Calculated properties

gaseous SiCl2(OH2), name: aquadichlorosilicon by binary-encounter-Bethe (BEB) theory on G0W0 levels//ωB97X-D3(BJ) (remark: not checked against measurements) -> total electron-impact ionization cross section at 70 eV 12.9 Å², total electron-impact ionization cross section at 100 eV 12.3 Å², total electron-impact ionization cross section at 200 eV 9.48 Å², total electron-impact ionization cross section at 500 eV 5.43 Å², total electron-impact ionization cross section at 1000 eV 3.26 Å²